Calculated properties

Q: What does r2SCAN+D3(BJ)-ATM give for S at the O position (S_O) (site 3 of 4) in V2TiMoO8 in Cmm2 (1 of 16 replaced)?
A: The D(E) averaged from about 0.4 eV below to about 0.4 eV above E_F is 0.329 states/eV per atom, the spin polarization P close to the Fermi level is 95.84 %, the cell spin magnetic moment is 8 μ_B and the largest local magnetic moment (spin contribution) is 1.544 μ_B.

Q: What does hybrid DFT (HSE06) give for a (11-20) slab of Y2ScN3 in P-3m1 (8.4 Å thick)?
A: The specific surface energy is 2.51 J m⁻².

Q: What does OFR2 give for Si substituting for As in Ga4NP2As in Pmm2 (1 in 4) (remark: doubtful)?
A: The cell spin magnetic moment is 0.259 μ_B and the largest local magnetic moment (spin contribution) is 0.029 μ_B.

Q: What does MACE-MPA-0 (machine-learned potential) give for La2PtN2 in I4/mmm?
A: The formation energy is -1.25 eV/atom.

Task: estimate the DFT (r2SCAN) result for a (110) slab of MgAgSn in I4/mmm (6.8 Å thick).
Answer: ⟨d_NN⟩ 2.861 Å, film thickness (nucleus to nucleus) 4.861 Å and shortest interatomic contact 2.788 Å

Task: estimate the PBEsol+DMFT result for vanadium at the Zr position in AlB2-type ZrB2 in P6/mmm (1 of 8 replaced).
Answer: largest long-lived d-shell local moment in the paramagnetic state 0.395 μ_B and maximum short-time (τ = 0) d-shell moment 1.835 μ_B

Q: What does LDA+U give for the (010) surface of Mg5VO6 in C2/m (4.5 Å film)?
A: The total magnetic moment per atom is 0.18 μ_B/atom.

Q: What does hybrid DFT (HSE06) give for MgCN2 in I-42d (remark: doubtful)?
A: The hole eff. mass (directional harmonic avg.) is 3.293 m_e.

Q: What does DFT-PBEsol give for ordered Nb0.5Ta1.5C in C2/m?
A: The V/N is 13.7 Å3/atom.

Q: What does HISS give for a (100) slab of Au2SnBi in Pmmn (8.8 Å thick)?
A: The calculated E_g is 0.00 eV.

Q: What does hybrid DFT (HSE06) give for the (100) surface of ScFe4As2 in P42/mnm (3.5 Å film)?
A: The calculated E_g is 0.00 eV.

Q: What does BLYP give for TiSi2C3 in Imm2 (remark: doubtful: it includes the strain energy of another functional's geometry)?
A: The formation energy is -0.20 eV/atom.